optB88-vdW//rev-vdW-DF2 predicts that the reaction HCl* + O* → OH* + Cl* on Al/Cu-terminated η2-CuAl(001) (axes b < c < a) (remark: the same calculation in rev-vdW-DF2 missed its lab check) has an activation energy Ea (reference: reactants adsorbed separately) of 0.08 eV.
LAK on r²SCAN geometries gives an O atom (bonded to 3 Ga; 2.85 Å from the defect) at interstitial H (charge -1; as H on metal; nearest metals Ga at 1.6 Å, Ga at 1.8 Å, Ga at 2.8 Å, Ga at 2.8 Å and Ga at 3.0 Å) in amorphous Ga2O3 (remark: such values missed their lab check; a learned potential made the glass; usually not the lowest form at this charge; includes a lasting rearrangement of the glass) an oxygen-17 quadrupolar coupling C_Q of 5.76 MHz.